Calculated properties

dehydrated amorphous SiO₂ with 1.4 free OH groups per nm² and strained, exposed Si atoms, SiHCl3 adsorbed, A = 1.45 nm² per cell
functional: transition-state theory on r2SCAN+rVV10
remark: not checked against measurements; one patch of a glass that a learned potential made; the slab has a lower form
activation energy of non-dissociative desorption at 250 °C (Arrhenius): 0.46 eV
log10 A (s⁻¹), molecular desorption, 250 °C: 16.0
150 °C rate constant for desorption as the intact molecule, as log10(k/s⁻¹): 10.5
250 °C rate constant for desorption as the intact molecule, as log10(k/s⁻¹): 11.6
350 °C rate constant for desorption as the intact molecule, as log10(k/s⁻¹): 12.3
450 °C rate constant for desorption as the intact molecule, as log10(k/s⁻¹): 12.8

amorphous Si₃N₄ with 4.3×10¹⁴ cm⁻² NH₂ and 4.3×10¹⁴ cm⁻² NH, bis(2,4-dimethylpentadienyl)ruthenium adsorbed on a full inhibitor layer of acetylacetone (enol) (bound by Hacac + NH2* → C5H7O2* + NH3; 3.4 per nm²), less one molecule per cell,, A = 1.16 nm² per cell
functional: transition-state theory on ωB97M-V//r2SCAN+rVV10
remark: not checked against measurements; one patch of a glass that a learned potential made; the slab has a lower form; with estimated vibrations
activation energy of non-dissociative desorption at 250 °C (Arrhenius): 0.86 eV
150 °C rate constant for desorption as the intact molecule, as log10(k/s⁻¹): 8.7
250 °C rate constant for desorption as the intact molecule, as log10(k/s⁻¹): 10.7
350 °C rate constant for desorption as the intact molecule, as log10(k/s⁻¹): 12.0

bare W(110), bis(tert-butylimido)bis(dimethylamido)molybdenum adsorbed on a full inhibitor layer of butanethiol (bound by BuSH → C4H9* + S* + ½ H2; 2.7 per nm²), 1.48 nm² cell
functional: transition-state theory on r2SCAN+rVV10
remark: not checked against measurements; the inhibitors move aside, over an unknown barrier; with estimated vibrations
activation energy of non-dissociative desorption at 250 °C (Arrhenius): 0.77 eV
log10 A (s⁻¹), molecular desorption, 250 °C: 19.7
150 °C rate constant for desorption as the intact molecule, as log10(k/s⁻¹): 10.5
250 °C rate constant for desorption as the intact molecule, as log10(k/s⁻¹): 12.3